Simulation summary

formula; space group; method; result
ZnGe2F6; C2/c; r²SCAN+rVV10 shifted to the HSE06 gap; "index of refraction along b at a wavelength of 589 nm 1.58; refractive index along c* at a wavelength of 589 nm 1.59; refractive index at 589 nm for light polarized along a 1.61"
Al2ZnRh4Sc; P4/mmm, No. 123; r²SCAN; DOS at E_F 0.18 per eV per atom
Al4Zn2Sc3; C2/m, No. 12; r²SCAN; mean ε2 over 800–2500 nm (interband only, no Drude term) 27
InAgSiS4; I-4, No. 82; r²SCAN; "Ag 4d orbital occupancy per atom 9.8; mean energy of the filled silver 4d states measured from the valence band edge -2.53 eV; In 5s orbital occupancy per atom 1.0; mean energy of the filled indium 5s states measured from the valence band edge -6.41 eV; In 5p orbital occupancy per atom 1.5; Si 3p orbital occupancy per atom 2.2"
AuMgLaGe2; I-4m2, No. 119; r²SCAN; mean ε2 over 800–2500 nm (interband only, no Drude term) 22
Ba3CaCN4; Pnma, No. 62; r²SCAN; "E_above_hull 1 meV atom⁻¹; atomisation energy per atom 4.71 eV atom⁻¹; D_calc 4.64 g/cm^3"
Ca2Ge2Bi; P4/mbm, No. 127; r²SCAN+rVV10; "abs(C_Q) for Ge 45.5 MHz; max. NQR freq. (Ge) 7.52 MHz; principal EFG component V_zz at the Bi site -84.2 ×10²¹ V/m²; asymmetry parameter η of the Bi EFG tensor 0.00; abs(C_Q) for Bi 859 MHz; max. NQR freq. (Bi) 143 MHz"
α-Mo3Bi2O12; -; r²SCAN; E(VB) − E(VB−1) 0.00 eV